DFT results

* trigonal PtCsRbC<sub>2</sub> (P3m1): GGA-PBEsol (remark: doubtful) total (electronic + ionic) dielectric constant 14
* tetragonal AgTiZr (I4mm): HSE calculated electronic band gap 0.0 eV
* tetragonal Zn<sub>2</sub>Cu<sub>2</sub>Ca (I4/mmm): vdW-DF2 density of states within about 0.2 eV of the Fermi energy 0.448 states/eV per atom
* orthorhombic In<sub>3</sub>BAl<sub>2</sub>Sb<sub>6</sub> (Pmm2): HSE V/N 30 Å3/atom
* MnIrRhSn (Pmmm): MACE-MPA-0 (machine-learned potential) (remark: not the ground state; without LO-TO splitting) highest-frequency Γ mode without LO–TO splitting 217 1/cm
* monoclinic ordered Hf<sub>0.5</sub>Zr<sub>0.25</sub>Ti<sub>0.25</sub>S<sub>2</sub> (Pm): mTASK hole eff. mass (directional harmonic avg.) 0.391 mₑ
* TaPtSe3Te (Cm): HSE06+D3(BJ) density of states within about 0.2 eV of the Fermi energy 0.394 states/eV per atom
* trigonal NbPt<sub>3</sub>Se<sub>2</sub>Te<sub>6</sub> (P3m1): HSE (remark: doubtful: it includes the strain energy of another functional's geometry) formation enthalpy -0.2 eV per atom
* Ga6Se5S (P3m1): LDA hole eff. mass (directional harmonic avg.) 0.203 mₑ, Hill-averaged shear modulus G<sub>H</sub> 21.18 GPa, Hill-averaged Young's modulus 52.86 GPa, c<sub>11</sub> 105.8 GPa, c<sub>12</sub> 29.50 GPa
* ThSeF2 (Pmmn): MS0 V/N 17 Å3/atom
* Sr8RuIr3 (Pm-3m), +2% uniaxial strain along [111]: LAK V/N 33 Å3/atom
* tetragonal HfAgCuMgTe<sub>4</sub> (I-4): B3PW91 (remark: doubtful: it includes the strain energy of another functional's geometry) energy relative to the composition-weighted average of MgCu<sub>2</sub>HfTe<sub>4</sub> and MgAg<sub>2</sub>HfTe<sub>4</sub> in their I-42m forms -1.290 meV/atom
* triclinic ordered Cs<sub>0.75</sub>K<sub>0.25</sub>LiO (P1): GW (G0W0 from r²SCAN) calculated minimum direct band gap 3.093 eV
* monoclinic Pt<sub>6</sub>W<sub>3</sub>CrV<sub>2</sub> (C2/m): HSE (remark: not the ground state; doubtful) V/N 15 Å3/atom
* tetragonal AgAuCdGeTe₄ (I4̄): r²SCAN V/N 32 Å3/atom
* orthorhombic NiRhY (Imma): GGA-PBEsol calculated electronic band gap 0.0 eV